{"compound": "WTi", "space_group": "Cmme", "system": "(110) facet, d_slab = 6.4 Å", "method": "EAM (force field)", "γ_surf [J m⁻²]": 2.19}
{"compound": "Ni3Rh", "space_group": "I4/mmm", "system": "(100) facet, d_slab = 5.3 Å", "method": "HSE06", "remark": "doubtful: it includes the strain energy of another functional's geometry", "γ_surf [J m⁻²]": 1.71}